Q: What does r2SCAN give for the Bi2O4Sr(100) surface (C2/m)?
A: The γ_surf is 0.06 J/m^2.

Task: estimate the r2SCAN+rVV10 result for the (010) surface of Al3SbP2 (Cc).
Answer: γ_surf 0.90 J/m^2

Task: estimate the r2SCAN result for Zr5C4N (I4/m).
Answer: net magnetization 0.00 μ_B/atom

Task: estimate the r2SCAN result for C7Sc6Ti3 (P-31m).
Answer: atomic volume 13.5 Å³ per atom

Q: What does r2SCAN give for BFe4Ge2 (I4/mcm)?
A: The crystallographic density Dx is 7.51 g/cm³, the formation energy with respect to competing phases is 76 meV/atom, the cohesive energy of the solid is 4.72 eV/atom and the N(EF) is 0.54 per eV per atom.

Q: What does r2SCAN give for the BeMg9(110) surface (Pmmn)?
A: The γ_surf is 0.71 J/m^2.

Q: What does r2SCAN give for FeGe2Ti (Pbam)?
A: The crystallographic density Dx is 7.18 g/cm³, the formation energy with respect to competing phases is 31 meV/atom, the cohesive energy of the solid is 4.63 eV/atom and the N(EF) is 0.50 per eV per atom.

Q: What does HSE06 give for Ra2MgH2S2 (P-4m2)?
A: The ΔHf is -1.20 eV/atom.

Q: What does r2SCAN give for Hf5LaN24Sc18 (I4/mmm)?
A: The shear elastic modulus is 167 GPa and the Young's modulus is 401 GPa.

Task: estimate the r2SCAN result for MoSSb2 (P2_1/m).
Answer: net magnetization 0.00 μ_B/atom

Task: estimate the r2SCAN result for O2Sc3Se2 (R-3m).
Answer: atomic volume 16.1 Å³ per atom

Q: What does r2SCAN give for PrNiGa (Pnma) (remark: 4f moments left out)?
A: The net magnetization is 0.00 μ_B/atom.

Task: estimate the r2SCAN result for FGa2H2NO8Sr6 (C2).
Answer: compression modulus 80 GPa

Task: estimate the r2SCAN+rVV10 result for Br12Ge3Sc2 (P-3).
Answer: atomic volume 29.9 Å³ per atom

Q: What does r2SCAN+rVV10 give for Al8InSb9Te6Zn6 (C2)?
A: The crystallographic density Dx is 4.91 g/cm³, the formation energy with respect to competing phases is 30 meV/atom and the cohesive energy of the solid is 3.09 eV/atom.

Q: What does PBEsol give for the IrLaRuSi2(116) surface (I-4m2)?
A: The γ_surf is 1.85 J/m^2.

Task: estimate the r2SCAN+rVV10 result for AlN11P6 (C2/m).
Answer: atomic volume 9.8 Å³ per atom

Q: What does r2SCAN+D4 give for Ge2O6Te (P31m)?
A: The atomic volume is 10.9 Å³ per atom.

Q: What does r2SCAN give for the C3N3Ta5(2-1-13) surface (P-31m)?
A: The γ_surf is 2.02 J/m^2.

Q: What does r2SCAN+U give for B2FeLiO5 (P-1)?
A: The crystallographic density Dx is 3.24 g/cm³ and the formation energy with respect to competing phases is 59 meV/atom.

Q: What does r2SCAN give for AlAu2Ir2Ti2 (Amm2)?
A: The atomic volume is 15.5 Å³ per atom.

Task: estimate the r2SCAN result for CsNi8Si8 (P4/m).
Answer: atomic volume 15.8 Å³ per atom

Q: What does r2SCAN give for Pr2Ti3O9 (C2) (remark: 4f moments left out)?
A: The net magnetization is 0.00 μ_B/atom.

Q: What does HSE06 with spin-orbit coupling where it matters, averaged at 300 K, over all directions give for BeMg2Te4Zn (Pmn2_1) (carriers: holes)?
A: The average hole effective mass (HSE06) is 0.63 m₀.